{"formula": "all-amorphous HfO₂-on-SiO₂ stack", "case": "O vacancy (charge +1; spin moment 1 μB; 5.5 Å into the amorphous HfO2 from the interface; nearest its centre are Hf at 2.1 Å, Hf at 2.2 Å and O at 2.2 Å) in a stack", "xc": "PBEsol on HSE06 geometries", "remark": "atoms' shifts narrowly missed their lab check; one small model of the interface", "initial-state O 1s XPS shift produced by the defect at a single atomic site 2.7 Å from its center [eV]": 0.24, "initial-state O 1s BE shift due to the defect for the atom with the lower of 2 distinct values 2.9 Å from its center [eV]": 0.14, "initial-state O 1s core-electron binding energy shift (ΔCEBE) induced by the defect on one atom lying 2.9 Å from its centre, the higher in value of 2 classes at that radius [eV]": 0.34, "initial-state O 1s XPS shift produced by the defect at a single atomic site 3.0 Å from its center [eV]": 0.11, "defect-induced ΔEB(O 1s) (initial state, averaged over 2 atoms 3.1 Å from the defect center) [eV]": 0.18, "initial-state O 1s XPS shift produced by the defect at a single atomic site 3.5 Å from its center [eV]": 0.08}
{"formula": "SiO2 on Si(001) (model 3)", "case": "interstitial H (charge +1; 4.8 Å into the amorphous SiO2 from the interface; nearest its centre are H at 0.0 Å, O at 1.1 Å and O at 1.4 Å) in a stack", "xc": "PBEsol on HSE06 geometries", "remark": "atoms' shifts narrowly missed their lab check; one small model of the interface", "initial-state O 1s XPS shift produced by the defect at a single atomic site 3.3 Å from its center [eV]": 1.07, "defect-induced ΔEB(O 1s) (initial state, averaged over 3 atoms 3.4 Å from the defect center) [eV]": 0.95}
{"formula": "nitrided SiO₂ on the 4H-SiC{0001} faces", "case": "O vacancy (charge +2; 5.4 Å into the amorphous SiO2 from the interface at the Si face (0001) of 4H-SiC; nearest its centre are Si at 2.5 Å, O at 2.5 Å and O at 2.6 Å) in a stack", "xc": "PBEsol on HSE06 geometries", "remark": "atoms' shifts narrowly missed their lab check; one small model of the interface; atoms move off their sites", "initial-state O 1s XPS shift produced by the defect at a single atomic site 3.6 Å from its center [eV]": 1.33, "initial-state Si 2p BE shift due to the defect for the atom with the lower of 2 distinct values 3.7 Å from its center [eV]": 0.96, "initial-state Si 2p core-electron binding energy shift (ΔCEBE) induced by the defect on one atom lying 3.7 Å from its centre, the higher in value of 2 classes at that radius [eV]": 1.56, "initial-state O 1s XPS shift produced by the defect at a single atomic site 3.7 Å from its center [eV]": 1.67, "initial-state O 1s XPS shift produced by the defect at a single atomic site 4.0 Å from its center [eV]": 0.82}
{"formula": "all-amorphous Al₂O₃-on-InGaZnO₄ stack", "case": "O vacancy with added Cl (charge +1; 5.2 Å into the amorphous Al2O3 from the interface; nearest its centre are Cl at 0.0 Å, Al at 2.3 Å and Al at 2.3 Å) in a stack", "xc": "PBEsol on HSE06 geometries", "remark": "atoms' shifts narrowly missed their lab check; one small model of the interface", "defect-induced O 1s XPS binding energy shift in the initial-state approximation, averaged over the 2 atoms forming the higher-valued of 2 sets located 3.2 Å from the center of the defect [eV]": 0.41, "defect-induced ΔEB(Al 2p) (initial state, averaged over 2 atoms 3.3 Å from the defect center) [eV]": 0.43}